DFT results

compound & symmetry & system & method & remark & result & measured \\
\hline
cubic Al$_{2}$RuPd & Fm-3m, #225 & - & PBEsol & without LO-TO splitting & ω$_{max}$(Γ) 325 cm^-1 & - \\
monoclinic Li$_{2}$GaRhO$_{4}$ & P2/m, #10 & - & r²SCAN+D3(BJ)-ATM & - & electron effective mass 1.06 m0 & - \\
cubic Ta$_{3}$Pd & Pm-3n, #223 & - & MACE-MPA-0 (machine-learned potential) & - & mean atomic volume 17.0 Å³/atom & - \\
monoclinic V$_{10}$InGa & C2/m, #12 & +2% biaxial (100) strain at constant perpendicular cell length & r2SCAN & without LO-TO splitting & ω$_{max}$(Γ) 321 cm^-1 & - \\
monoclinic CaIn$_{2}$Cl$_{4}$ & C2/m, #12 & - & rVV10 & without LO-TO splitting & ω$_{max}$(Γ) 239 cm^-1 & - \\
trigonal RbNaCdF$_{6}$ & P312, #149 & +3% shear deformation between [11-20] and [0001] & SCAN+rVV10 & - & D(E) averaged from about 0.2 eV below to about 0.2 eV above E$_{F}$ 1.207 states/eV per atom; energy relative to the unstrained structure 0.654 meV atom⁻¹; shear stress τ 0.398 GPa & - \\
tetragonal Nb$_{3}$WMo$_{4}$ & P4/mmm, #123 & - & PBEsol & - & ρ(300 K) 4.7 μΩ cm & - \\
trigonal Si$_{3}$Ge$_{2}$Sn & P3m1, #156 & - & PET-OMat-S (machine-learned potential) & - & bulk elastic modulus 62 GPa & - \\
monoclinic Ca$_{2}$HfZrP$_{4}$ & P2/m, #10 & - & PBEsol & - & Debye temperature derived from elastic moduli 415.7 K & - \\
tetragonal Hg$_{2}$SSe & P-4m2, #115 & - & r2SCAN & - & mean atomic volume 27.8 Å³/atom & - \\
cubic LiZnP (lithium zinc phosphide) & F-43m, #216 & under 12 GPa pressure & TASK & - & computed energy band gap 1.80 eV & LiZnP (F-43m) at ambient pressure: band gap 2.04 eV (direct) \\
trigonal CaMg$_{2}$P$_{2}$ & P-3m1, #164 & [0001] axis strained uniaxially by -2.4% & r2SCAN & - & average lateral strain 0.445 % & - \\
D1a WNi$_{4}$ & - & [110] axis strained uniaxially by -2.4% & PET-OMAD-S (machine-learned potential) & without LO-TO splitting & ω$_{max}$(Γ) 271 cm^-1 & - \\
MgPdF6 & Fm-3m & - & SevenNet-l3i5 (machine-learned potential) & without LO-TO splitting & ω$_{max}$(Γ) 624 cm^-1 & - \\
tetragonal Mg$_{3}$BN$_{3}$ (magnesium boron nitride) & P4/mmm, #123 & - & PBEsol & - & isotropic shear modulus μ (Hill approximation) 51.61 GPa; Young's modulus (Voigt–Reuss–Hill average) 135.5 GPa; relative total energy (P63/mmc phase taken as zero) 26.20 meV atom⁻¹; Poisson's ratio (Voigt–Reuss–Hill average) 0.313; speed of sound (longitudinal, polycrystalline) 8.227 km/s & - \\
kesterite CZTS & - & [001] axis strained uniaxially by -1.5% & B1WC & - & computed smallest direct gap 1.196 eV & - \\
trigonal W$_{4}$STe$_{7}$ & P3m1, #156 & - & LDA & doubtful: the gap is so narrow that the bands may be crossed or inverted & computed smallest direct gap 0.192 eV & - \\
cubic PdGaAl & F-43m, #216 & - & PBEsol & - & D(E) averaged from about 0.2 eV below to about 0.2 eV above E$_{F}$ 0.373 states/eV per atom; mean Fermi velocity ⟨v$_{F}$⟩ 10.94 10⁵ m/s; isotropic shear modulus μ (Hill approximation) 26.62 GPa; Young's modulus (Voigt–Reuss–Hill average) 74.29 GPa; second-order elastic constant C$_{11}$ 144.7 GPa; second-order elastic constant C$_{12}$ 104.8 GPa & - \\
orthorhombic Pt$_{4}$AgTi$_{3}$Cu$_{2}$ & Pmmm, #47 & - & PBEsol & - & formation enthalpy -0.57 eV per atom & - \\
rhombohedral Mg$_{2}$HgZn$_{2}$Se$_{5}$ & R3m, #160 & +3% strain along the [11-20] axis, no transverse cell relaxation & HSE06 & - & computed energy band gap 1.36 eV & - \\
rhombohedral MgSnS$_{3}$ & R-3, #148 & - & LDA & - & electron effective mass 0.15 m0 & - \\
La2OCl & R-3m & - & BEEF-vdW & - & basal-plane resistivity scaling figure of merit (ρ$_{0λ}$) 12.35 10⁻¹⁶ Ω m²; ρλ product along [001] 13.33 10⁻¹⁶ Ω m² & - \\
tetragonal ZrIr$_{2}$Pt & P4/mmm, #123 & - & PBEsol & without LO-TO splitting & ω$_{max}$(Γ) 207 cm^-1 & - \\
rhombohedral Cs$_{2}$SrS$_{2}$O$_{8}$ & R-3m, #166 & - & mBJ & doubtful & electron effective mass 0.53 m0 & - \\
rhombohedral Li$_{2}$NbSbO$_{6}$ & R-3, #148 & - & HSE06 & - & formation enthalpy -2.16 eV per atom & - \\
NbPt & Pmma & -1.6% uniaxial strain along [001] & PBEsol & - & computed energy band gap 0.00 eV & unstrained NbPt (phase not stated): band gap 0 eV (a metal, no gap) \\
Ba2CdC3N6 & C2/m & - & PBEsol & - & mean Cd–neighbor distance (6 nearest neighbors) 2.402 Å; mean Ba–neighbor distance (6 nearest neighbors) 2.754 Å & - \\
Nb6RuSn & Pm-3 & - & OFR2 & - & formation enthalpy -0.19 eV per atom & - \\
cubic Pt$_{6}$AuMn & Fm-3m, #225 & - & SCAN+rVV10 & not the ground state & spin polarization around the Fermi energy -12.19 %; maximum site-projected spin moment 4.126 μB & - \\
orthorhombic TaMoN$_{2}$ & Cmc2$_{1}$, #36 & - & PET-OMAD-S (machine-learned potential) & - & mean atomic volume 10.3 Å³/atom & - \\
orthorhombic NbMnFe & Imma, #74 & - & HSE06 & - & mean atomic volume 12.5 Å³/atom & - \\
tetragonal Cs$_{2}$AuBr & P4/mmm, #123 & at the lattice parameters of Cs$_{2}$AuCl & HSE06 & - & computed smallest direct gap 3.214 eV & - \\